[r2SCAN] Ca2Pd4InSn3 in P-4m2: reflectance (λ = 450 nm) = 48 %, reflectance (λ = 550 nm) = 71 %, reflectance (λ = 633 nm) = 71 %, reflectance (λ = 650 nm) = 70 %
[r2SCAN] ScCu2In intermetallic in P6_3/mmc: reflectance (λ = 450 nm) = 45 %, reflectance (λ = 550 nm) = 46 %, reflectance (λ = 633 nm) = 45 %, reflectance (λ = 650 nm) = 44 %
[r2SCAN] ZnBeSe2 in Pna21: mean Bader basin volume V_Bader of Zn = 14.2 Å3, mean Bader basin volume V_Bader of Be = 2.4 Å3, mean Bader basin volume V_Bader of Se = 31.3 Å3
[r2SCAN] Sc4Ir3Pt intermetallic in R-3m: mean ε2 over 800–2500 nm (interband only, no Drude term) = 32
[r2SCAN] TiCu3Zn9 intermetallic in C2/m: worst-axis ρ0λ = 21.0 ×10⁻¹⁶ Ω m²
[HSE06] lead gallium tantalum oxide PbGaTaO5 in C2/c: calculated band gap = 4.0 eV
[r2SCAN] Ba1 Cu2 Eu1 F2 S2 in P4mm: effective hole mass parallel to the ab plane = 46 mₑ
[r2SCAN] Ag2 Al1 B1 O4 in I-4: bulk-to-shear modulus ratio = 3.42, longitudinal elastic wave velocity (vl) = 6.03 km s⁻¹, transverse sound velocity = 2.77 km s⁻¹, average sound velocity = 3.12 km s⁻¹, θ_Debye = 419 K, minimum lattice contribution to the thermal conductivity = 1.3 W/mK